DFT results

| Compound | Symmetry | System | Functional | Calculated direct gap E_g,dir [eV] |
|---|---|---|---|---|
| HfO4Sn | P-4m2, #115 | lattice fixed to that of HfTiO4 | AM05 | 2.261 |
| BaHf2O6Pb | Amm2, #38 | - | PBE0@PBE | 5.853 |